r2SCAN+rVV10 run on orthorhombic Na2HgTe2 (Ibam) finished: effective mass of holes in the c direction = 0.44 mₑ, mh* (∥ b) = 0.78 mₑ, effective mass of holes in the a direction = 1.1 mₑ
r²SCAN run on CrFe4Co (P4/mmm) finished: Fe–Co nearest-neighbor distance = 2.45 Å, Cr–Fe nearest-neighbor distance = 2.48 Å
r2SCAN+U run on orthorhombic SrAcCoO4 (Ama2) finished: mean Bader charge on strontium atoms = 1.59 e, mean Bader charge on cobalt atoms = 1.51 e, mean Bader charge on actinium atoms = 2.24 e, mean Bader charge on oxygen atoms = -1.33 e
r²SCAN run on orthorhombic Fe12SiB5 (Immm) finished: average Bader volume of Fe = 10.0 Å³, average Bader volume of Si = 12.7 Å³, average Bader volume of B = 8.2 Å³
r²SCAN run on Mg3Pd3Au2 (Pmmm) (remark: metallic, and in good metals electrons carry most of the heat) finished: K/μ = 2.34, P-wave velocity VP = 4.29 km s⁻¹, transverse elastic wave velocity vt = 2.24 km s⁻¹, average speed of sound = 2.51 km s⁻¹, θ_Debye = 295 K, κph,min = 0.76 W m-1 K-1
r²SCAN run on monoclinic Ra2Ti6O11N2 (Cm) finished: Ti 3d electron count per atom (filled states) = 2.0, mean energy of the filled titanium 3d states measured from the valence band edge = -3.32 eV, O 2p electron count per atom (filled states) = 5.0, mean energy of the filled oxygen 2p states measured from the valence band edge = -2.84 eV, N 2p electron count per atom (filled states) = 4.1, mean energy of the filled nitrogen 2p states measured from the valence band edge = -1.73 eV
r2SCAN+rVV10 run on β-ammonium carbamate (NH4CH2O2N) finished: dE_g/dP = 165 meV/GPa, calculated derivative of the band gap with respect to ln V = -4.11 eV, calculated hydrostatic deformation potential of the lowest direct gap (dE/d ln V) = -3.91 eV, B = 24.9 GPa
r²SCAN run on Sc6AsS4 (Cmcm) finished: ε′(633 nm) = -5.4, imaginary dielectric function ε2(633 nm) = 9.1